When ZnCuAuHf (F-43m) is calculated with OFR2, the electronic DOS in a window of about ±0.2 eV centered on the Fermi energy is 0.362 states/eV per atom and the mean magnitude of the group velocity on the Fermi surface is 6.031 10⁵ m/s.